{"compound": "the gas-phase oxidative addition Ru(CO)4 + H2S → RuH(SH)(CO)4", "method": "ωB97X-D3(BJ)", "charge on the ruthenium centre in the product by Hirshfeld partitioning [e]": 0.23}
{"compound": "vapor-phase conversion of RuCl₂(CO)₂ into RuH(CH₃)Cl₂(CO)₂ via CH₄ oxidative addition", "method": "ωB97X-D3(BJ)", "remark": "a species has a lower, rearranged form", "charge on the ruthenium centre in the product by Hirshfeld partitioning [e]": 0.40}